* OH adsorbed on Ir(111) precovered with 3.9 CO per nm², 1.03 nm² cell: rev-vdW-DF2 (remark: this method missed its lab check on clean surfaces) E_form using H2O gas and H2 gas as references 0.27 eV, change in adsorption energy relative to the clean surface (positive = weaker binding) 0.07 eV
* Rh(C2H4)2Cp adsorbed on Rh(211) precovered with 1.7 (Cp) per nm², periodic surface cell of 1.78 square nanometres: r2SCAN+rVV10//rev-vdW-DF2 (remark: the same calculation in rev-vdW-DF2 missed its lab check on clean surfaces; the search may have missed a lower arrangement of the layer; the slab's lower magnetic state isn't used) formation energy (against Rh(C2H4)2Cp(g)) -3.27 eV, change in adsorption energy relative to the clean surface (positive = weaker binding) 0.22 eV